| crystal | space group | system | method | remark | result |
|---|---|---|---|---|---|
| benitoite-type BaSi4O9 | - | Ba 3d XPS peak, reference: barium, in space group 229 | DFT (r2SCAN) | - | binding energy relative to the valence band maximum 778.82 eV; BE shift -1.68 eV; initial-state BE shift -4.17 eV; core-hole screening contribution to the binding energy shift 2.50 eV |
| Mg6CrS8 | Fm-3m | - | DFT (r2SCAN) | - | one-dimensional rms displacement of Mg atoms at 0 K 0.061 Å; one-dimensional rms displacement of Cr atoms at 0 K 0.059 Å; one-dimensional rms displacement of S atoms at 0 K 0.052 Å |
| Mn2VS4 | P-1 | calculated at 300 K | DFT (r2SCAN) | metallic, and in good metals electrons carry most of the heat; the lattice part leaves out scattering by electrons, so may be too high | lattice contribution to the thermal conductivity along a within one grain of size 100 nm 4.2 W/mK; b-axis lattice thermal conductivity of a single 100 nm grain 4.2 W/mK; c-axis κ_ph within one 100 nm crystallite 4.4 W/mK |
| BiN2F5 | Immm | - | r2SCAN+rVV10 and r2SCAN | - | strongest IR peak position 437 cm⁻¹; highest infrared intensity among the vibrational modes 424 km/mol; total infrared intensity 1029 km/mol; highest polar longitudinal optical phonon frequency 625 cm⁻¹ |
| Zn2MnTeO6 | C2/c | calculated at 300 K | r2SCAN+U | - | frequency at which the normalised accumulated lattice thermal conductivity for 100 nm crystallites reaches 50% 67 cm⁻¹; frequency at which the normalised accumulated lattice thermal conductivity for 100 nm crystallites reaches 90% 171 cm⁻¹ |
| chalcopyrite CdSnP2 | I-42d | at 600 K | r2SCAN+rVV10 | - | phonon thermal conductivity (κ_ph) 7.0 W/mK; phonon thermal conductivity of the isotopically pure crystal 7.1 W/mK; lattice thermal conductivity including grain-boundary scattering (100 nm grains) 3.3 W/mK; phonon thermal diffusivity D_ph 4.4 mm²/s; volumetric heat capacity at constant volume 1.60 MJ/(m³ K); heat-capacity-weighted anharmonic linewidth (% of frequency) 1.3 |
| Sc4Ti3O12 | P1 | calculated at 300 K | DFT (r2SCAN) | - | lattice contribution to the thermal conductivity along a within one grain of size 100 nm 2.3 W/mK; b-axis lattice thermal conductivity of a single 100 nm grain 2.4 W/mK; c-axis κ_ph within one 100 nm crystallite 2.4 W/mK |
| Ca2CuAl3 | P63/mmc | - | DFT (r2SCAN) | - | plasma frequency ω_p 3.6 eV; rms Fermi velocity √⟨v_F²⟩ 0.55 ×10⁶ m/s; logarithmic average phonon frequency ω_log 22 meV; Allen–Dynes root-mean-square phonon frequency ω_2 26 meV; electron-phonon coupling constant λ times mean square phonon energy 170 meV²; phonon energy ħω where cumulative λ(ω) reaches λ/2 25 meV |
| Cu2ZnSnSeS3 | P1 | electrons | HSE06 with spin–orbit coupling | - | maximum PF/τ at 300 K 3.6 ×10¹⁰ W/(m K² s); maximum PF/τ at 600 K 12 ×10¹⁰ W/(m K² s); maximum PF/τ at 900 K 22 ×10¹⁰ W/(m K² s) |
| AgScSeS | R3m | - | DFT (r2SCAN) | - | ε_s 17 |
| Tl3NbS4 | I-43m | - | r2SCAN+rVV10 | - | energy above the ground-state hull 0.0 meV per atom; atomization energy per atom 4.04 eV/atom; ρ_calc 6.22 g/cm^3; E_form (SOC) -0.714 eV/atom |
| CaCu2S2 | P-3m1 | - | r2SCAN with spin–orbit coupling | - | intrinsic Seebeck coefficient at 900 K -548 uV/K |
| CIPS (CuInP2S6) | - | hole carriers | r2SCAN with spin–orbit coupling | - | Seebeck coefficient S at T = 900 K and doping concentration 1e+18 cm⁻³ 774 uV/K; Seebeck coefficient S at T = 900 K and doping concentration 1e+19 cm⁻³ 576 uV/K; Seebeck coefficient S at T = 900 K and doping concentration 1e+20 cm⁻³ 378 uV/K; Seebeck coefficient S at T = 900 K and doping concentration 1e+21 cm⁻³ 184 uV/K |
| MnCrO3 | P-1 | calculated at 300 K | r2SCAN+U | - | Λ_median of heat-carrying phonons 77 nm; median v_g of heat-carrying phonons 4.0 km/s; median τ_ph (heat carriers) 15 ps |
| ThAgPO | P4/nmm | calculated at 300 K | DFT (r2SCAN) | These force constants put the top of the spectrum at 499 cm⁻¹, where frozen waves give 563, so the fit is doubtful | Λ_median of heat-carrying phonons 11 nm; median v_g of heat-carrying phonons 2.2 km/s; median τ_ph (heat carriers) 6.3 ps |
| CsAlH4 | Pnma | - | hybrid DFT (HSE06) | - | high-frequency relative permittivity 2.48; refr. index 1.58; birefringence Δn 0.004; normal-incidence reflectance below the band gap 0.050; electronic polarisability 9.34 Å³ per formula unit |